C-doped cubic BN (F-43m) with 6.25% of the N sites substituted (5.3×10²¹ cm⁻³), periodic charge-neutral doping, pristine r2SCAN lattice constants, SOC not included
functional: HSE06 on r2SCAN geometries
remark: not checked against measurements
shift of the valence band edge on doping (aligned at the host's cores): 0.747 eV
spectral weight kept by the valence band edge: 84 %
share of the valence band edge on C: 15 %
shift of the conduction band edge on doping (aligned at the host's cores): 0.230 eV
spectral weight kept by the conduction band edge: 99 %
share of the conduction band edge on C: 2.1 %

4H-SiC (P63mc) doped with 3.8×10²⁰ cm⁻³ Al (0.781% of the C sublattice), periodically repeated neutral dopants, k site coordinated by 4 Si, r2SCAN lattice constants of the pristine host, site symmetry 3m, no SOC
functional: r2SCAN
remark: not checked against measurements; another form is close in energy, and other methods may prefer it
shift of the valence band edge on doping (aligned at the host's cores): -0.042 eV
spectral weight kept by the valence band edge: 87 %
share of the valence band edge on Al: 0.2 %
spin splitting of the valence band edge (minority minus majority): 0.004 eV
shift of the conduction band edge on doping (aligned at the host's cores): 0.017 eV
spectral weight kept by the conduction band edge: 98 %

BAs:Ge (F-43m, N_Ge = 5.7×10²⁰ cm⁻³, 1.56% of B sites), periodic charge-neutral doping, pristine r2SCAN lattice constants, SOC not included
functional: HSE06 on r2SCAN geometries
remark: not checked against measurements
shift of the valence band edge on doping (aligned at the host's cores): -0.019 eV
spectral weight kept by the valence band edge: 99 %
share of the valence band edge on Ge: 0.9 %
shift of the conduction band edge on doping (aligned at the host's cores): -0.082 eV
spectral weight kept by the conduction band edge: 98 %
share of the conduction band edge on Ge: 3.2 %

monoclinic β-Ga₂O₃ (C2/m) with 1.67% of the Ga atoms replaced by P (6.3×10²⁰ cm⁻³), periodically repeated neutral dopants, site with 4 O neighbors and point symmetry m, r2SCAN lattice constants of the pristine host, no SOC
functional: LAK on r2SCAN geometries
remark: not checked against measurements
shift of the valence band edge on doping (aligned at the host's cores): -0.022 eV
spectral weight kept by the valence band edge: 94 %
share of the valence band edge on P: 0.0 %
shift of the conduction band edge on doping (aligned at the host's cores): -0.070 eV
spectral weight kept by the conduction band edge: 99 %
share of the conduction band edge on P: 0.5 %